{"formula": "Si-N bond breaking by acid hydrolysis (H3O⁺ in water, Si3N4 cluster model Si(NHSiH3)(OH)2-NHSiH3)", "case": "microsolvated by 3 extra waters, 1 mol/L etchant, associative route", "xc": "r²SCAN-D4/SMD//B3LYP-D4", "remark": "this method missed its lab check; in ωB97M-V/SMD it lies below a neighboring minimum, so is no barrier from that side", "Gibbs free energy of the second transition state (H transfer) relative to the separated reactants at 25 °C [kJ/mol]": 27.1, "Gibbs energy ΔG of transition state 3 (hydrogen transfer step) with respect to infinitely separated reactants at 25 °C [kJ/mol]": 33.5}
{"formula": "wurtzite ZnO", "sg": "P63mc", "case": "Mg on Zn's site next to a vacancy of Zn, charge -1, spin 1/2, about Cs symmetry, nucleus: Zn with 4 O at 1.96 to 1.99 Å, 3.56 Å from the atom with the most spin, mean of 2 alike", "xc": "r²SCAN on HSE06 geometries", "eQV_zz/h (⁶⁷Zn) [MHz]": 3.11, "spin density integrated over the atom's Voronoi cell [electrons]": 0.000}